Calculations on BaTiO3 perovskite, 2 K_Ba + 1 V_O per 8 f.u. (lowest-energy arrangement identified, zero stress, space group Cm (No. 8)) with r2SCAN+rVV10 (remark: not checked against measurements) yield a calculated VBM–CBM gap of 2.61 eV.
With r²SCAN, we obtain for a C dopant on an As site paired with a Si dopant on a B site in cubic AsB (net charge 0 e) (remark: such values missed their lab check; one k-point can split like atoms by about 0.3 eV) an initial-state As 3d core-level binding-energy shift relative to the perfect crystal, averaged over 3 atoms 2.9 Å from the defect center of 0.16 eV, an initial-state As 3d core-level binding-energy shift relative to the perfect crystal, averaged over 5 atoms 3.4 Å from the defect center of -0.07 eV and an initial-state As 3d core-level binding-energy shift relative to the perfect crystal, averaged over 3 atoms 4.0 Å from the defect center of -0.15 eV.
With r²SCAN, we obtain for a Ta interstitial in Si2Zr in Cmcm, orthorhombic a Ta Bader charge of 0.16 e, a Ta magnetic moment of 0 μ_B, a relaxation volume of 29.4 Å^3, a d_min(Ta-Si) of 2.38 Å and a d_min(Ta-Zr) of 2.87 Å.
With HSE06 on r2SCAN geometries, we obtain for an In atom (neighbours O at 2.12, 2.14, 2.15, 2.18, 2.30 and 2.33 Å; nearest metal Zn at 2.93 Å; 3.96 Å from the defect) at an O vacancy (charge +2; the missing O was bonded to 4 In; nearest metals In at 2.1 Å, In at 2.2 Å, In at 2.5 Å, In at 2.7 Å and In at 3.0 Å) in amorphous mixed oxide of indium, gallium and zinc in the atomic proportions 10:1:1 (remark: such values missed their lab check, which had only other elements; a learned potential made the glass; includes a lasting rearrangement of the glass; the sign means little, as η is near 1) a nuclear quadrupole interaction constant C_Q(¹¹⁵In) of -68 MHz and an asymmetry parameter of the nuclear quadrupole interaction of 0.96.
With r²SCAN, we obtain for an O atom (bonded to 1 In, 1 Ga and 1 Zn; 2.64 Å from the defect) at interstitial H (charge +1; as a hydroxyl; nearest metals Ga at 2.3 Å, Zn at 2.5 Å, In at 2.6 Å, Ga at 3.0 Å and In at 3.2 Å) in amorphous mixed oxide of indium, gallium and zinc in the atomic proportions 2:3:1 (remark: not checked against measurements; a learned potential made the glass; without the cell's charged background, about 0.2 eV higher per unit of positive charge; with the core hole its sign may differ) an initial-state ΔBE(O 1s) vs. the O mean in the defect-free film of 0.20 eV and an initial-state oxygen 1s core-electron binding energy minus that of the same atom without the defect of 0.09 eV.
With RPBE//r2SCAN+rVV10, we obtain for the etch step CCl4(g) → CCl3 (on 2 Ti) + Cl (on 1 Ti), where the CCl3 is held only through its Cl, with no bond from its C to the surface (CCl4 breaking its C-Cl bond) on bare TiC(100) (1.21 nm² cell) (remark: not checked against measurements) an E_ads before reaction (negative = bound) of 0.32 eV, a ΔE_rxn (separated reactants → product) of 0.64 eV and a ΔE_rxn for the same dissociation from isolated reactants to the lowest-energy product located (not necessarily the bonding shown in the equation) of 0.40 eV.
Calculations on a B atom (bonded to 3 F, and to O of the surface) of intact adsorbed BF3 on bare monoclinic ZrO2(-111) (coverage 0.75 per nm²) with r2SCAN+rVV10 yield a shortest B–F bond length of 1.34 Å, a length of the longest boron–fluorine bond of 1.50 Å, an adsorbate–surface B–O bond length of 1.41 Å and a height along the surface normal, measured from the adsorbate-free slab's topmost heavy atom of 1.1 Å.
Calculations on heavily zinc-doped germanium (Fd-3m, 3.12% of sites substituted, 1.4×10²¹ cm⁻³) (host at its undoped r2SCAN lattice constants, with an ordered array of neutral impurities) with r²SCAN yield a mean normal strain (ε_xx + ε_yy + ε_zz)/3 on freeing the cell of -0.032 % and a dopant-induced linear strain normalized to dopant density of -0.23 Å^3.
With transition-state theory on HSE06-D3(BJ)//r2SCAN+rVV10, we obtain for the reaction O-H* + InMe3 → O-InMe2* + CH4 (first ligand exchange) on β-Si3N4(0001) functionalized with 6.0 OH and 6.0 NH per square nanometer (in-plane supercell area of 1.50 nm²) (remark: r2SCAN+rVV10 missed its lab check on barriers) a base-10 log of the elementary-step rate constant, in s⁻¹, from the adsorbed initial state at 300 °C of 8.6 and a base-10 log of the elementary-step rate constant, in s⁻¹, from the adsorbed initial state at 400 °C of 9.3.
Calculations on the second transition state in the aqueous oxidation of the Si-H bond of SiH(SiH3)2-H (a cluster model of silicon) by HO2⁻ (6 further explicit waters, etchant at 1 mol/L, multistep oxidation; at this point: H-O forms, Si-H breaks and O-O breaks) with ωB97M-V/SMD//B3LYP-D4 yield a WBI of the Si–H bond to the leaving group of 0.52, an IAO charge on the central Si atom of 0.50 e and an IAO charge on the leaving H of -0.17 e.
With PBEsol on HSE06 geometries, we obtain for a Cd dopant on a Ga site paired with a Si dopant on a Ga site in wurtzite GaN in P63mc, hexagonal (charge +1, spin 1/2, about C1 symmetry, nucleus: Ga with 4 N at 1.93 to 1.95 Å, 1.95 Å from the atom with the most spin, the lower in isotropic coupling's size of 2 such) (remark: the isotropic part lacks core polarization) a Fermi contact term for ⁶⁹Ga of -45.2 MHz and a b(⁶⁹Ga) (axial hf term, A∥ = a + 2b) of 1.99 MHz.
With ωB97M-V/SMD//B3LYP-D4, we obtain for HF attack on a Si(OH)2F-OSiH3 cluster representing SiO2 with Si–O bond rupture in aqueous medium (1 extra explicit H2O, etchant concentration 1 mol/L, stepwise via adduct) (remark: this method missed its lab check) an E_elec(RC) rel. to isolated reactants of -25.3 kJ/mol, an electronic energy change from the isolated reactants to the first TS (silicon–fluorine bond formation and 2 hydrogen transfers) of -1.3 kJ/mol, a ΔE_elec of the first intermediate (adduct) vs. separated reactants of -39.0 kJ/mol, a ΔE_elec of transition state TS2 (2-fold H transfer) vs. separated reactants of -1.6 kJ/mol, an INT2 (adduct) electronic energy relative to infinitely separated reactants of -24.2 kJ/mol and an electronic energy of the third transition state (Si–O bond breaking) with respect to the separated reactants of -18.6 kJ/mol.
With HSE06 on r2SCAN+rVV10 geometries, we obtain for calcium and germanium co-doped AlN, rocksalt phase, at 25% and 25% of the cation sites, respectively (σ = 0, single SQS configuration, Al24Ca12Ge12N48) (remark: not checked against measurements) a VBM position with the wurtzite VBM as zero, anion-aligned of -0.27 eV and an E_CBM − E_CBM(wurtzite), aligned at the anions of 0.24 eV.
Calculations on the reaction O-P(NMe2)2* + H2O → O-P(NMe2)(OH)* + HNMe2 (co-reactant's ligand exchange; following O-H* + P(NMe2)3 → O-P(NMe2)2* + HNMe2; the grafted P is bonded to one O of the surface) on α-cristobalite SiO2(101) surface with 4.9 single silanol groups/nm² (in-plane supercell area of 1.63 nm²) with RPBE//r2SCAN+rVV10 (remark: r2SCAN+rVV10 missed its lab check on barriers; a higher saddle may lie on the way; a lower path may exist) yield an activation energy from the adsorbed state of 1.40 eV, a ΔE‡ relative to separated reactants of 1.01 eV and a backward activation energy from the adsorbed product complex of 1.90 eV.
With r2SCAN+rVV10//rev-vdW-DF2, we obtain for adsorbed Cl on CH2CHCH2-precovered (3.8 nm⁻²) Si-terminated PtSi(011) (cell axes ordered b < a < c) (in-plane cell area 1.58 nm²) (remark: the same calculation in rev-vdW-DF2 missed its lab check on clean surfaces) an adsorption energy E_ads (negative = bound) of -3.64 eV and an adsorption energy relative to that on the clean surface (positive = destabilized) of 0.36 eV.
Calculations on Re on Ga's site in beta-Ga2O3 in C2/m (charge +3, spin 1/2, on the Ga site with 6 O at a mean 2.00 Å, about Cs symmetry, nucleus: Ga with 4 O at 1.80 to 1.99 Å, 3.44 Å from the atom with the most spin) with HSE06 (remark: the isotropic part lacks core polarization) yield a Fermi contact term for ⁶⁹Ga of 6.69 MHz and a b(⁶⁹Ga) (axial hf term, A∥ = a + 2b) of 0.37 MHz.
Calculations on the gas-phase dissociation As(NEt2)2(OH)⁺ → As(NEt2)2 + OH⁺ with ωB97M-V//ωB97X-D3(BJ) (remark: not checked against measurements) yield a ΔE of dissociation at 0 K of 9.40 eV.
Calculations on polar o-phase HfO2 (Pca21, No. 29) with S at an anion-site fraction of 6.25% (Hf32O60S4 cell at its equilibrium lattice parameters) with r²SCAN yield a direction-averaged clamped-strain static permittivity of 25.0, a static relative permittivity ε_r along the long axis a at constant strain of 21.4, a clamped static relative permittivity along b of 25.0 and a clamped static relative permittivity along the polar axis c of 28.7.
Calculations on interstitial H near the interface of amorphous La2O3 on amorphous SiO2 (3.5 Å into the amorphous SiO2 from interface 2, bonded to 1 O at charge +1, bonded to 1 Si at charge -1) with TASK (remark: one site in one model; not converged with the cell's size; its depth differs with its charge; the same calculation in HSE06 missed its lab check) yield an effective U for charge state 0 of -4.04 eV.
With r2SCAN+rVV10 with HSE06 band edges, we obtain for an O dopant on an As site in ordered AlSb0.75As0.25 in P-43m, cubic (ordered phase of the alloy, optimal growth conditions for incorporation, chemical potentials of -5.61 eV (O) and -1.22 eV (As) relative to their elemental references) (remark: not checked against measurements) a defect formation energy ΔH_D,q (q = +1, E_F = E_V) of 2.63 eV, a defect formation energy ΔH_D,q (q = 0, E_F = E_V) of 3.43 eV, a defect formation energy ΔH_D,q (q = -1, E_F = E_V) of 4.21 eV and a formation energy ΔE_f with the Fermi level at the center of the bandgap of 3.35 eV.
Calculations on In on Nb's site next to a vacancy of Nb in Nb in Im-3m (in the lowest form on its migration path) with GGA-PBEsol (remark: a rival form or path lies close; this method missed its lab check) yield a relaxation volume of -5.0 Å^3.
Calculations on interstitial Pt in GaAl7N8 in Cm (an ordered alloy) with r2SCAN with HSE06 band edges (remark: a lower state may be missing; not converged with the cell's size; such peaks were too low in GaN) yield a luminescence band maximum for radiative capture of an electron by the defect with charge +1 of 2.22 eV.
Calculations on the gas-phase dissociative ionization e⁻ + GaMe2Ph → GaMePh⁺ + CH3 + 2 e⁻ with CCSD(T)//ωB97X-D3(BJ) (remark: not checked against measurements) yield a thermodynamic threshold energy at 0 K of 9.19 eV.
Calculations on an O atom (neighbours Zn at 1.88 Å (which has 4 O), Zn at 1.94 Å (4 O), Zn at 2.02 Å (4 O), In at 2.15 Å (6 O)) in amorphous In-Zn oxide (In:Zn = 1:5) (defect-free, quenched sample 4, 1 eV broadening, energy scale calibrated to ZnO's measured peak) with r2SCAN with a full core hole (remark: such values missed their lab check; a learned potential made the glass) yield a rising-edge energy at 0.25 Mb in the O K-edge absorption spectrum of 532.29 eV, an O K-edge XAS centroid (528–548 eV) of 538.74 eV, a 1st peak energy in O K-XANES (of 2 peaks) of 535.2 eV and an O K-edge absorption peak energy (2nd of 2 peaks) of 537.8 eV.
With rev-vdW-DF2//r2SCAN+rVV10, we obtain for the reaction Cl(g) → Cl(surface) on Si(111) slab with Cl surface coverage of 7.8 atoms per square nanometre, built from the bare (2×2) surface with adatoms and rest atoms (surface area of 1.53 nm² per cell) (remark: r2SCAN+rVV10 missed its lab check on metals; a rebuilt layer, which a real surface needn't reach) a coverage-averaged reaction energy, 0 → this coverage of -3.92 eV.
With HISS, we obtain for Sn on Hf's site next to Ta on Hf's site in monoclinic HfO2 in P21/c (net spin 0 μB at charge -1 and 1 μB at charge -2, in a metastable form at charge -1) (remark: the host also self-traps holes; such values missed their lab check) a free-to-bound emission linewidth at 0 K (hole capture in charge state -2) of 0.55 eV.
Calculations on Li diffusing by the vacancy mechanism in AlMo3 in Pm-3n, cubic (at a Mo lattice site with a paired Mo vacancy, rich limits bounded by the pure elements or by spontaneously forming vacancies, no competing compounds included) with RPBE on r2SCAN geometries (remark: the same calculation in r2SCAN missed its lab check; an upper bound; diffusion in real samples may be far faster) yield an activation energy of diffusion with equilibrium vacancies, Mo-rich of 5.52 eV and an activation energy of diffusion with equilibrium vacancies, Al-rich of 5.21 eV.
Calculations on a Si vacancy near the interface of SiO2 on Si0.75Ge0.25(110) strained to Si (0.8 Å into the Si0.75Ge0.25 from interface 2, at a site bonded to 1 O + 3 Si) with HSE06 (remark: one site in one model; one charge is only metastable; includes a wider rearrangement of the stack; its rebonding leaves an atom further out short of a bond; not converged with the cell's size; this method missed its lab check) yield a thermodynamic charge-state transition energy (+2/+1) from the valence band top of Si0.75Ge0.25 of -0.41 eV, a thermodynamic transition level (+2/+1), energy below the conduction band edge of Si0.75Ge0.25 of 1.31 eV, a +2/+1 trap level above the valence band edge of amorphous SiO2 of 3.46 eV, a trap depth below the conduction band of amorphous SiO2, +2/+1 transition of 4.02 eV, a thermodynamic charge-state transition energy (+2/0) from the valence band top of Si0.75Ge0.25 of -0.68 eV and a thermodynamic transition level (+2/0), energy below the conduction band edge of Si0.75Ge0.25 of 1.57 eV.
Calculations on C_N at the perfect basal screw dislocation in AlN in P63mc, hexagonal (Burgers vector 1/3⟨11-20⟩, line along ⟨11-20⟩, core structure: shuffle set, in the middle of a six-membered ring, one defect per 12.4 Å of line) with r²SCAN (remark: this method missed its lab check in Si) yield a segregation energy to the dislocation with E_F at VBM + 0.28 eV, sign chosen so that positive means attraction of 3.04 eV and a segregation energy to the dislocation with E_F at VBM + 4.6 eV, sign chosen so that positive means attraction of 0.75 eV.
With HSE06, we obtain for Hf0.5Zr0.5O2:Ga,P (9.38 and 9.38 cat%, respectively) in the monoclinic P21/c phase (σ = 0, single SQS configuration, Hf13Zr13Ga3P3O64) a direction-averaged clamped-strain static permittivity of 18.1, a minimum principal value of the static relative permittivity tensor at fixed strain of 15.5, an ε_2^S (static, ε_1^S ≤ ε_2^S ≤ ε_3^S, principal values) of 17.1 and a greatest principal value of the static relative permittivity tensor at zero strain change of 21.8.
With LAK on r2SCAN geometries, we obtain for an O atom (bonded to 2 Ga and 1 Zn; 3.64 Å from the defect) at interstitial H (charge +1; as a hydroxyl; nearest metals Ga at 2.4 Å, Zn at 2.5 Å, Zn at 2.6 Å, Ga at 2.8 Å and Ga at 3.1 Å) in a-Ga-Zn-O (cation ratio Ga:Zn = 2:1) (remark: such values missed their lab check; a learned potential made the glass) an oxygen-17 quadrupolar coupling C_Q of 5.24 MHz.
With optB86b-vdW on r2SCAN geometries, we obtain for a Pt dopant on a N site in NNb in P-6m2, hexagonal (remark: not checked against measurements) an E_sol(Pt) vs. bulk Pt and N2 of 9.17 eV.